the NdHg(100)/ZrTe(10-10) interface was studied in r2SCAN+rVV10, where its interface separation energy equals 1.85 J m⁻², its shortest nearest-neighbor distance across the interface equals 3.47 Å and its work function of NdHg minus that of ZrTe equals -1.43 eV.